YRhGaAl₄ (space group P4/mmm, no. 123) was studied in r²SCAN (remark: metallic, and in good metals electrons carry most of the heat), where its bulk over shear modulus equals 1.45, its longitudinal sound speed equals 6.28 km/s, its transverse sound speed equals 3.76 km/s, its mean sound speed equals 4.17 km/s, its Debye temperature equals 474 K and its minimum lattice thermal conductivity equals 1.1 W/(m K).